When Se on Si's site near the interface of pseudomorphic Si0.75Ge0.25 on Si(001) (2.0 Å deep on the Si side of interface 1, 4 Si bonds at the site) is calculated with DFT-HSE06 (remark: one site in one model), the total spin moment in charge state +2 is 0.00 μB, the shortest bond length of the Se atom, to Si, charge state +2 is 2.500 angstrom and the IAO charge on the selenium atom (q = +2) is 0.05 e.
We ran RPBE ΔSCF on r²SCAN+rVV10 geometries on a surface Ta atom (bonded to 3 N, and to F and Mo of the adsorbate; 0.1 Å above the adsorbate-free surface's top heavy atom) beside reacted MoF6 (split into F4Mo (on Ta) and 2 × F (on Ta)) on bare θ-TaN(0001), ending in Ta (coverage 1.12 × 10¹⁴ cm⁻²) (remark: its lab check passed, but had no case like this; the surface is metastable, as it has a lower form; its calibration, in a metal, may not carry over; other products may be lower) and found that its binding energy of the Ta 4f7/2 photoemission line (zero at the Fermi level, calibrated using one measured line) is 22.87 eV.
When Cl randomly substituted for Al in ScAl<sub>3</sub> (Pm-3m, #221) (5.8 defects per 100 lattice sites, i.e. 8% of the Al sublattice) is calculated with DFT-PBEsol (remark: many defects may have changed form on relaxing), the shortest Cl–Cl distance is 2.82 angstrom, the closest Cl···Sc contact is 2.54 angstrom, the closest Cl···Al contact is 2.39 angstrom, the shortest Sc–Sc distance is 3.58 angstrom, the closest Sc···Al contact is 2.77 angstrom and the shortest Al–Al distance is 2.67 angstrom.
When O vacancy with added F near the amorphous Al<sub>2</sub>O<sub>3</sub>/amorphous SiO<sub>2</sub> interface (z = 1.7 Å into amorphous SiO<sub>2</sub>, with z = 0 at interface 1) is calculated with DFT-HSE06 (remark: one site in one model), the total spin moment in charge state -1 is 0.00 μB, the shortest bond length of the F atom, to Si, charge state -1 is 1.656 angstrom and the IAO charge on the fluorine atom (q = -1) is -0.47 e.
We ran transition-state theory on HSE06-D3(BJ)//r²SCAN+rVV10 with a ωB97M-V cluster correction on the etch step (*Ge)GeHCl2 + HCl(g) → *GeH + GeHCl3(g) (HCl breaking the last Ge-Ge back bond) on Ge(111):H (1 H per top Ge) (supercell cross-section 1.25 nm²) (remark: r2SCAN+rVV10 missed its lab check on barriers; a lower path may exist) and found that its log10 of the rate of passage through the TS in s⁻¹ per free site from the gas-phase reactant at 1 Torr and 25 °C is -29.6, its log10 of the rate of passage through the TS in s⁻¹ per free site from the gas-phase reactant at 1 Torr and 250 °C is -15.7, its log10 of the rate of passage through the TS in s⁻¹ per free site from the gas-phase reactant at 1 Torr and 600 °C is -8.1, its log10 k (k in s⁻¹, reaction from the adsorbed state, 25 °C) is -25.0, its log10 k (k in s⁻¹, reaction from the adsorbed state, 250 °C) is -9.6 and its log10 k (k in s⁻¹, reaction from the adsorbed state, 600 °C) is -1.4.
We ran LC-ωPBE-D3(BJ)/SMD//B3LYP-D4 on the aqueous cleavage of the B-O bond of [BF3-OH]⁻ by HF with H3O⁺ (3 further explicit waters, etchant at 1 mol/L, its parts already together, direct path with no adduct) (remark: this method missed its lab check) and found that its ΔG<sub>RC</sub> relative to isolated reactants (T = 25 °C) is -0.4 kJ/mol.
When the elementary step H<sub>2</sub>* → 2H* on Rh(211) with an O precoverage of 7.5 × 10¹⁴ atoms/cm² (cell cross-section 1.07 nm^2) is calculated with harmonic transition-state theory on RPBE//rev-vdW-DF2 (remark: any barrier to entering the layer is left out), the log10 of the probability of reaction per impinging gas molecule at 300 °C, provided the layer does not block it is -1.5.
When substitutional N on the O site in C-type Sc<sub>2</sub>O<sub>3</sub> (μ<sub>tot</sub>(q = +4) = 1 μB, μ<sub>tot</sub>(q = +3) = 2 μB, q = +4 in a metastable atomic configuration) is calculated with DFT-HSE06 (remark: may be a broken-symmetry spin state; one charge is never the lowest (negative U); an unsure charge correction; one charge would lose its carrier to a band), the configuration-coordinate difference ΔQ between the q = +4 and q = +3 equilibrium geometries is 2.11 amu^½ Å and the maximum atomic displacement between charge states +4 and +3 is 0.24 angstrom.
When an O atom (bonded to 3 Ga; 3.86 Å from the defect) at interstitial H (charge -1; as a hydroxyl; nearest metals Ga at 2.4 Å, Ga at 2.5 Å, Ga at 2.8 Å, Ga at 3.0 Å and Ga at 3.0 Å) in amorphous Ga2O3 is calculated with HSE06 on r²SCAN geometries (remark: such values missed their lab check; a learned potential made the glass; metals trap two of the electrons; includes a lasting rearrangement of the glass), the ¹⁷O quadrupolar coupling constant C_Q is 6.18 MHz.
We ran r²SCAN ΔSCF on r²SCAN+rVV10 geometries on an O atom (in C5MoO5; bonded to C; one of 3 alike) of reacted Mo(CO)6 (split into C5MoO5 (on N and Si) and CO (on N and Si)) on bare β-Si3N4(0001) (coverage 0.67 per nm²) (remark: not checked against measurements; the surface is metastable, as it has a lower form; other products may be lower) and found that its shift in O 1s binding energy from O bonded to C in gaseous hexacarbonylmolybdenum is -1.49 eV, its initial-state part of the O 1s shift (relative to O bonded to C in gaseous hexacarbonylmolybdenum) is -0.38 eV and its final-state (screening) part of the O 1s shift (relative to O bonded to C in gaseous hexacarbonylmolybdenum) is -1.11 eV.
When Sn on Si's site next to interstitial N in diamond cubic Si (Fd-3m) (net spin 1 μB at charge 0 and 0 μB at charge -1, in a metastable form at charge 0) is calculated with r²SCAN + one-dimensional multiphonon theory with HSE06 coupling (remark: such values missed their lab check badly, and real capture can be far faster), the electron-capture cross section of the 0 charge state at 300 K, direct multiphonon process is 3.1e-15 cm².
When the reaction O-H* + GaMe3 → O-GaMe2* + CH4 (first ligand exchange) on hydroxylated anatase TiO<sub>2</sub>(001) with 4.7 terminal OH/nm² (periodic surface cell, 1.28 nm²) is calculated with r²SCAN+rVV10, the transition-state interatomic distance of the H–C bond made in the reaction is 1.44 angstrom, the transition-state interatomic distance of the Ga–O bond made in the reaction is 2.03 angstrom, the transition-state interatomic distance of the O–H bond broken in the reaction is 1.19 angstrom, the transition-state interatomic distance of the Ga–C bond broken in the reaction is 2.15 angstrom and the lower bound on the imaginary vibrational wavenumber of the transition state is 973 1/cm.
When substitutional Rh on the Zn site in zincite (ZnO) (charge 0, spin 3/2, about C3v symmetry, nucleus: O with 4 Zn at 1.96 to 1.98 Å, 5.01 Å from the atom with the most spin, mean of 6 alike) is calculated with DFT-HSE06, the isotropic hyperfine interaction with the oxygen-17 nucleus is -0.91 MHz, the electron–nuclear dipolar coupling constant T for ¹⁷O (A∥ = A<sub>iso</sub> + 2T) is -0.21 MHz, the Voronoi spin population of the atom is 0.003 electrons and the atomic p spin population ρ<sub>p</sub> (PAW sphere) is 0.002 electrons.
When substitutional Au on the Pb site in TiZrPb<sub>2</sub>O<sub>6</sub> (R3m, #160) (site 3a, first coordination shell 9 × O, average site–O distance 2.77 Å) is calculated with DFT-r2SCAN (remark: this charge state isn't settled), the shortest Au–Zr separation, defect charge -3 is 3.06 angstrom and the off-center displacement of Au (charge state -3) is 0.32 angstrom.
We ran DFT-HSE06 on V_In + 2 H near the a-HfO<sub>2</sub>/a-In<sub>2</sub>O<sub>3</sub> interface (z = 0.8 Å into amorphous In<sub>2</sub>O<sub>3</sub>, with z = 0 at interface 1) (remark: one site in one model; includes a wider rearrangement of the stack; not checked against measurements) and found that its energy released on binding 2 free H atoms, for E<sub>F</sub> = E<sub>VBM</sub> of amorphous In<sub>2</sub>O<sub>3</sub> is 10.73 eV and its E<sub>B</sub> (positive = exothermic binding) from 2 atomic H, midgap E<sub>F</sub> in a-In<sub>2</sub>O<sub>3</sub> is 8.75 eV.
We ran rev-vdW-DF2 on the band of the O-H stretch of weakly hydrogen-bonded OH bonded to Si and Y (one mode per cell) at the reacting site after the step Y-O-H* + HfCl4 → Y-O-HfCl3* + HCl (earlier: YCp3 binds at O-H and loses Cp as CpH, then H2O replaces the grafted group's Cp with OH, releasing CpH (twice)) on α-cristobalite SiO2(101) with 4.9 single silanols per nm² (1.6 nm² cell) (remark: one OH had gained or lost an atom beforehand, which the equation doesn't show; the product may have lower forms) and found that its average length of the stretching bonds is 0.983 angstrom.
We ran PBEsol on HSE06 geometries on Ga on As's site next to Ga on As's site in zinc-blende GaAs (F-43m) (charge -1, spin 1/2, about C1 symmetry) (remark: sensitive to the k-mesh) and found that its net spin magnetization summed over all As sites is 0.50 electrons and its net spin magnetization summed over all Ga sites is 0.50 electrons.
When an O atom (bonded to 2 In and 1 Ga; 2.68 Å from the defect) at an O vacancy holding one H (charge +1; as H on metal; the missing O was bonded to 3 In and 1 Ga; nearest metals Ga at 1.9 Å, In at 2.3 Å, In at 2.6 Å, In at 2.7 Å and Ga at 3.6 Å) in amorphous In-Ga mixed oxide with a molar In-to-Ga ratio of 1:1 is calculated with HSE06 on r²SCAN geometries (remark: such values missed their lab check; a learned potential made the glass), the ¹⁷O quadrupolar coupling constant C_Q is 5.53 MHz.
When a free-standing fluorite (Fm-3m) CeO<sub>2</sub>(111) slab with 6 cation layers (1×2 cell, bare, 1 Zr_Ce per 102 Å² cell, dopants in the outermost cation layer) is calculated with LDA on r²SCAN+rVV10 geometries (remark: the same calculation in r2SCAN+rVV10 missed its lab check), the segregation energy from the film's middle (negative if favorable) is 0.189 eV per Zr.
We ran r²SCAN + harmonic transition-state theory on diffusion of interstitial Cl in TiB<sub>2</sub> (P6/mmm, #191) (fastest direction, in the (001) plane, at 1 bar Cl<sub>2</sub>, assuming a dilute solution and no compound formation) (remark: not checked against measurements; one hop wasn't confirmed by a DFT saddle, so a barrier may be higher) and found that its common logarithm of the permeability coefficient in atoms per metre per second at 100 °C is -161.5, its common logarithm of the permeability coefficient in atoms per metre per second at 400 °C is -81.8 and its common logarithm of the permeability coefficient in atoms per metre per second at 800 °C is -44.8.
When substitutional P on the Si site paired with substitutional N on the O site in ZrSiO<sub>4</sub> (I4<sub>1</sub>/amd, #141) (charge -1, spin 1/2, about C1 symmetry, nucleus: P with 3 O at 1.55 to 1.57 Å and 1 N at 1.56 Å, part of the defect, 3.68 Å from the atom with the most spin) is calculated with r²SCAN on HSE06 geometries (remark: this charge is never the stable one), the Voronoi spin population of the atom is 0.008 electrons.
We ran r²SCAN ΔSCF on a H interstitial paired with a Hf vacancy in zircon-type HfSiO<sub>4</sub> (charge -1, atom: O with 1 O at 1.49 Å, 1 Si at 1.71 Å and 1 Hf at 2.36 Å, 2.3 Å from the defect) (remark: such values missed their lab check) and found that its O 1s initial-state CLS vs. defect-free bulk is 2.30 eV.
We ran DFT-r2SCAN on a Mg interstitial in AlTi<sub>2</sub>C (P6<sub>3</sub>/mmc, #194) (remark: not checked against measurements; it pushes an atom of Al off its site) and found that its heat of solution of Mg from bulk magnesium is 1.90 eV.
We ran DFT-r2SCAN on Si_Sb at the Ga core of the 30° Shockley partial dislocation in GaSb (F-43m, #216) (Burgers vector 1/6⟨112⟩, line along ⟨110⟩, glide plane (111), core structure: glide set, with its core atoms paired along the line, one defect per 17.3 Å of line) (remark: this method missed its lab check in Si; only the best place tried, as it's hardly bound or is repelled; includes the potential of a charged line, which depends on the cell) and found that its segregation energy to the dislocation for charge state -1, sign chosen so that positive means attraction is -0.01 eV.